First-principles data

compound	space group	case	method	density of states within about 0.4 eV of the Fermi level [states/eV per atom]
NbMoCSi	P3m1	ordered, space group P3m1, 57% unlike pairs	DFT-LDA	0.594
In2Al4PAs5	P3m1	+1.8% shear strain between [1-100] and [11-20]	rSCAN	0.252